Computed values

Q: What does GGA-PBEsol give for In2Pt9W in No. 123?
A: The N(E) within ~0.4 eV of EF is 0.521 states/eV per atom, the isotropic shear modulus μ (Hill approximation) is 87.43 GPa, the VRH Young's modulus is 234.4 GPa, the elastic stiffness constant C11 is 337.2 GPa, the elastic stiffness constant C12 is 209.7 GPa and the elastic stiffness constant C13 is 197.7 GPa.

Q: What does HSE12s give for a (10-10) slab of SnRhLu in No. 189 (19.5 Å film) (remark: doubtful: it includes the strain energy of another functional's geometry)?
A: The surface formation energy is 1.5 J m-2.

Q: What does HSE06 hybrid DFT give for Pd substituting for Fe in L12-ordered PtFe3 (1 in 24) (remark: doubtful: the cell isn't fully relaxed)?
A: The N(E) within ~0.4 eV of EF is 0.378 states/eV per atom, the DOS spin polarization near EF is -51.18 %, the M_tot per cell is 76.4 μ_B and the largest local spin magnetic moment μ_spin is 3.422 μ_B.

Task: estimate the BEEF-vdW result for Nb2Ta2Se3S3 in No. 6.
Answer: volume per atom 20 Å³/atom